According to TASK, a Se vacancy near the interface of amorphous Al2O3 on monolayer WSe2 (1.5 Å into the monolayer WSe2 from interface 2, at a site bonded to 3 W) (remark: one site in one model; one charge is only metastable; not converged with the cell's size; the same calculation in HSE06 missed its lab check) has a transition level above valence band of monolayer WSe2 (-1/-2) of 1.86 eV.